Computed values

At the r2SCAN + spin-orbit coupling + Boltzmann transport level, Al3Ir [P63/mmc] (remark: the same calculation in r2SCAN missed its lab check; the lattice has imaginary phonons at 295 K in one or more functionals) shows an a-axis phonon-limited resistivity at 673 K of 64.2 μΩ-cm, a c-axis phonon-limited resistivity at 673 K of 77.3 μΩ-cm and a direction-averaged phonon-limited resistivity at 673 K of 68.0 μΩ-cm. According to r2SCAN + spin-orbit coupling + Boltzmann transport, D022 Pd3Nb [I4/mmm, #139] (remark: the same calculation in r2SCAN missed its lab check) has an a-axis phonon-limited resistivity at 673 K of 26.0 μΩ-cm, a c-axis phonon-limited resistivity at 673 K of 46.8 μΩ-cm and a direction-averaged phonon-limited resistivity at 673 K of 30.6 μΩ-cm. At the r2SCAN + Boltzmann transport level, InRuSc2 [P4/mmm, #123] (remark: this method missed its lab check) shows an a-axis phonon-limited resistivity at 673 K of 42.7 μΩ-cm, a c-axis phonon-limited resistivity at 673 K of 21.2 μΩ-cm and a direction-averaged phonon-limited resistivity at 673 K of 31.9 μΩ-cm. According to PBEsol + Boltzmann transport, CuNi2Ti [Pmmn, #59] (axes labelled so that a is shorter than b) (remark: the same calculation in r2SCAN missed its lab check) has an a-axis phonon-limited resistivity at 673 K of 25.3 μΩ-cm, an electrical resistivity due to phonon scattering at 673 K, current along b of 29.4 μΩ-cm, a c-axis phonon-limited resistivity at 673 K of 65.1 μΩ-cm and a direction-averaged phonon-limited resistivity at 673 K of 33.7 μΩ-cm.